Task: estimate the B3LYP-D4/C-PCM with no outer waters result for the [Sr(C₂H₃O₂)(OH)(H₂O)₆] species in an aqueous medium (distorted capped square antiprismatic, singlet, ligand bound by 2 carboxyl O; ligand, in any protonation state: acetate).
Answer: shortest Sr–O bond distance to the ligand's carboxyl O 2.611 angstrom, d_max(Sr–O_carboxyl) 2.618 angstrom, shortest Sr–O(aqua) bond length 2.606 angstrom, d_max(Sr–OH2) 2.702 angstrom and strontium–hydroxide bond length 3.210 angstrom